First-principles data

the reaction Ru(C6H6)(tmm)(g) + 4 CH3CH2OH(g) → Ru(s) + 4 CH3CHO(g) + 5 C2H4(g), tmm: trimethylenemethane; ωB97M-V with measured sublimation enthalpies (remark: this method missed its lab check); reaction enthalpy at 298 K 2.11 eV
low-density amorphous structure of InGaZnO4 at 4.75 grams per cubic centimetre, O atom (bonded to 1 In and 3 Zn at 1.83 to 2.43 Å), non-defective cell, melt-quench realization 6; LAK on r²SCAN geometries (remark: such values missed their lab check; a learned potential made the glass); quadrupole coupling C_Q of ¹⁷O -3.28 MHz
NiSi [No. 62], MnP-type phase, lattice parameters b < a < c, shear deformation in the (010)[001] system with relaxation of the other stresses; DFT-r2SCAN; volume change (at 12.2% shear strain) 1.3 %; volume change (at 14% shear strain) 1.8 %
initially clean AlN(10-10) after adsorption of 4.3 H atoms per nm², 0.93 nm² surface cell; rev-vdW-DF2//r²SCAN+rVV10; shift of the vacuum level from the unmodified surface (against the potential deep in the slab) 0.37 eV
F adsorbed on clean Ge(100)-p(2×2) with tilted dimers, 12.5 atoms/nm², removal of one surface atom as GeF2(g), 1.28 nm² surface cell; r²SCAN+rVV10 (remark: not checked against measurements; a rebuilt layer, which a real surface needn't reach; an upper bound); removal energy (at the easiest site found, with any ligands taken from the surface) 1.91 eV
Ir(111) with adsorbed CH3F; detailed balance with unit sticking on rev-vdW-DF2 (remark: this method missed its lab check on binding energies); log10 of the desorption rate constant in s⁻¹ (200 °C) 12.3; log10 of the desorption rate constant in s⁻¹ (300 °C) 12.5; log10 of the desorption rate constant in s⁻¹ (400 °C) 12.6
TiSi2 [Fddd], C54 structure, axes b < a < c, in tension along [001], other stresses relaxed; DFT-PBEsol (remark: the same calculation in r2SCAN missed its lab check; in r2SCAN an instability sets in before the peak); ideal tensile strength (first peak of the true stress) 31.8 GPa
monoclinic HfO2 [No. 14], Sn dopant on a Hf site (SnHf), charge -1, spin 1/2, about C1 symmetry, nucleus: O with 3 Hf at 2.11 to 2.18 Å, 2.51 Å from the atom with the most spin; r²SCAN on HSE06 geometries (remark: this charge is never the stable one; in a test radical the isotropic part was over 25% off the all-electron value); isotropic ¹⁷O hyperfine coupling a -37.3 MHz; axial ¹⁷O hyperfine coupling b (A∥ = a + 2b) -6.27 MHz
reaction Mo(CH3NCH2)(N(CH3)2)3* → Mo(N(CH3)2)3* + CH3NCH2* on Mo(321); rev-vdW-DF2; Mo-N distance in the transition state (breaking bond) 2.71 Å; magnitude of the transition state's imaginary frequency (rigid slab) 152 cm-1; net Bader charge on the adsorbate in the transition state -1.35 e; zero-point correction to the forward barrier -0.13 eV
gaseous MoMeCl3⁺, doublet, cation of: trichloro(methyl)molybdenum; ωB97X-D3(BJ); largest Cl-Mo-Cl angle 117 degrees
wz-AlN containing Mg and Zr at overall cation-site fractions of 12.5% and 12.5%, with the dopants arranged in unbroken columns along [0001], no external stress, supercell composition Al36Mg6Zr6N48; DFT (LDA) (remark: the same calculation in r2SCAN+rVV10 missed its lab check); electromechanical coupling kt² 13.1 %
F⁻ attack on a Si(OSiH3)2(OH)-OH cluster representing SiO2 with Si–O bond rupture in aqueous medium, 3 additional explicit water molecules, 1 M etchant, associative mechanism; PBE0-D3(BJ)/SMD//B3LYP-D4 (remark: this method missed its lab check; the change with temperature is unreliable); log10 of the Eyring rate per bond in s⁻¹ (80 °C, 1 mol/L of etchant) -2.1
prereaction complex for gas-phase formation of Ga(C2H5)2(CH3O) and C2H6 from Ga(C2H5)3 and CH3OH by protonolysis, 2S+1 = 1; PW6B95-D3(BJ)//ωB97X-D3(BJ) (remark: not checked against measurements); enthalpy at 298 K relative to the separated reactants -47.6 kJ/mol
gaseous Ru(NH2)2, name: diamidoruthenium; ωB97M-V//ωB97X-D3(BJ) (remark: not checked against measurements; a ground state's spin is unsure); vertical ionization energy 7.48 eV; adiabatic ionization energy 7.32 eV; vertical electron affinity 0.64 eV
amorphous In-Ga oxide (In:Ga = 1:1), O atom (neighbours Ga at 1.83 Å (which has 4 O), Ga at 1.92 Å (4 O), In at 2.12 Å (5 O); 3.94 Å from the defect) at an O vacancy (charge +2; the missing O was bonded to 1 In and 2 Ga; nearest metals Ga at 1.7 Å, Ga at 1.8 Å, In at 2.1 Å, Ga at 3.0 Å and Ga at 3.2 Å), 1 eV broadening, energy scale calibrated to ZnO's measured peak; r²SCAN with half a core hole (remark: not checked against measurements; a learned potential made the glass); peak cross-section of the O K-edge absorption (1st of 3 peaks) 1.13 Mb; peak cross-section of the O K-edge absorption (2nd of 3 peaks) 1.17 Mb; peak cross-section of the O K-edge absorption (3rd of 3 peaks) 0.39 Mb
reactant complex (RC) for HN(CH3)2 + Si(OCH3)(OSiH3)3 → Si(OH)(OSiH3)3 + N(CH3)3 in the gas phase, singlet; second reactant: a molecular model of a methoxy group; surface modeled: silica; PBE0-D3(BJ)//ωB97X-D3(BJ) (remark: not checked against measurements); enthalpy at 298 K relative to the separated reactants -27.3 kJ/mol
(Mg, O)-codoped rock-salt GaN with 8.33% of the cations replaced by Mg and 8.33% of the anions by O, unstressed, disorder represented by a single Ga44Mg4N44O4 quasirandom cell; r²SCAN+rVV10; mean Bader charge of Ga 1.76 e; mean Bader charge of Mg 1.73 e; mean Bader charge of N -1.78 e; mean Bader charge of O -1.50 e
the gas-phase dissociation IrCp(CO)(NH3)⁺ → Ir(CO)(NH3)⁺ + Cp; ωB97M-V//ωB97X-D3(BJ) (remark: not checked against measurements); dissociation energy at 0 K 4.28 eV
Si0.5Ge0.5(100)-(2×1), with one Cl on each dimer atom, after adsorbing 19.6 O per nm², removal of one surface atom as GeCl(g), 1.23 nm² cell; RPBE//r²SCAN+rVV10 (remark: not checked against measurements; a rebuilt layer, which a real surface needn't reach; an upper bound; one random arrangement of the alloy); removal energy (at the easiest site found, with any ligands taken from the surface) 4.23 eV
rocksalt-structured Al0.67Sc0.33N with substitutional Lu at a cation fraction of 2.08%, unstressed, disorder represented by a single Al31Sc16LuN48 quasirandom cell; r²SCAN+rVV10 (remark: not checked against measurements); lattice constant a 4.231 Å
aqueous cleavage of the Sn-O bond of Sn(CH3)(OH)2-OSn(OH)2CH3 (a cluster model of a tin-oxo resist) by two HF, pathway with the new ligand coordinating to the metal first, 3 additional explicit waters, preformed etchant complex at 1 mol/L; PBE0-D3(BJ)/SMD//B3LYP-D4 (remark: this method missed its lab check; includes the metal's uptake of water; the metal may hold too few waters; forms with a further bridge, which can be much lower, were left out); Gibbs energy of the reactant complex relative to the separated reactants (25 °C) -19.5 kJ/mol; Gibbs energy of the first transition state relative to the separated reactants (Sn-F forms, 25 °C) 10.8 kJ/mol; Gibbs energy of the first intermediate relative to the separated reactants (with the bond whole and a new group other than water on the metal, 25 °C) -22.9 kJ/mol; Gibbs energy of the second intermediate relative to the separated reactants (with the bond whole and a new group other than water on the metal, 25 °C) -38.4 kJ/mol; Gibbs energy of the third intermediate relative to the separated reactants (with the bond whole and a new group other than water on the metal, 25 °C) -60.2 kJ/mol; Gibbs energy of the fourth transition state relative to the separated reactants (3 H transfers, 25 °C) -32.9 kJ/mol
amorphous In-Ga-Zn oxide (In:Ga:Zn = 1:1:4), H atom (of a hydroxyl; nearest O at 0.984 and 1.85 Å; its O has Zn at 2.02 Å (which has 4 O), Zn at 2.14 Å (3 O), In at 2.16 Å (5 O)) at interstitial H (charge -1; as a hydroxyl; nearest metals Ga at 2.5 Å, Zn at 2.6 Å, Zn at 2.6 Å, In at 2.6 Å and Zn at 2.7 Å); LAK on r²SCAN geometries (remark: such values missed their lab check, which had only other elements; a learned potential made the glass; it may ionize in a larger cell; metals trap two of the electrons, and in HSE06 such forms are almost never as stable as charge +1); quadrupole coupling C_Q of ²H 0.233 MHz; field-gradient asymmetry η 0.03
wurtzite GaN with In on 33.3% of the cation sites, (0001) film at +2% biaxial strain, one quasi-random Ga32In16N48 cell; DFT-r2SCAN (remark: the same calculation in r2SCAN+rVV10 missed its lab check); optical permittivity perpendicular to c 6.37; optical permittivity along c 6.43
F-43m SiGe with [Sb_Si] = 1.5×10²¹ cm⁻³ (6.25% of Si sites), atomically ordered alloy, neutral dopants on a regular lattice, r2SCAN cell of the dopant-free crystal, SOC off; LAK on r²SCAN geometries (remark: not checked against measurements; the sampled k-points may miss some valleys); Fermi level above the conduction band edge 0.342 eV